DFT results

amorphous SiO2 with 4.1 OH per nm², bis(ethylcyclopentadienyl)ruthenium adsorbed on a full inhibitor layer of acetic acid (bound by AcOH + OH* → C2H3O2* + H2O; 3.4 per nm²), less one molecule per cell,, 1.45 nm² cell | transition-state theory on ωB97M-V//r²SCAN+rVV10 (remark: not checked against measurements; one patch of a glass that a learned potential made; the slab has a lower form; with estimated vibrations) | activation energy for molecular desorption from the Arrhenius equation at 250 °C 0.74 eV | log10 k_des (k_des in s⁻¹) for desorption of the intact molecule at 150 °C 9.4 | log10 k_des (k_des in s⁻¹) for desorption of the intact molecule at 250 °C 11.1 | log10 k_des (k_des in s⁻¹) for desorption of the intact molecule at 350 °C 12.2
pair of neutral Lu and Ir atoms in vacuum, lowest potential curve found, separated-atom asymptote set to zero | scalar-relativistic Hartree-Fock (remark: not checked against measurements; lacks spin-orbit coupling, which matters here) | interatomic potential at 1.8 Å 3.747 eV | interatomic potential at 2 Å 0.830 eV
SiH2Cl2 adsorbate on the CoSi(100) slab with mixed Co–Si termination and a pre-existing Cl adlayer of 8.5 atoms/nm², simulation cell of 1.17 nm² in the surface plane | RPBE//rev-vdW-DF2 (remark: the same calculation in rev-vdW-DF2 missed its lab check on clean surfaces; the surface itself rearranges; it may split as it lands) | E_ads (negative if bound) 0.16 eV
(2×1)-reconstructed Si(100) carrying one F on every dimer atom, etch step F2(g) → F (on a further Si) + F (on its neighbour Ge and a further Si), with the surface's Ge-Si parted (the first reaction of F2 near the Si-Ge back bond of (*Ge)2SiF2; once the site has reacted with 1 F2; Ge in place of two of the site's Si neighbours), lateral cell area of 1.18 nm² | r²SCAN+rVV10 (remark: not checked against measurements) | adsorption energy of the reactant in the initial state, negative when bound -0.18 eV | energy of reaction, separated reactants to product -5.73 eV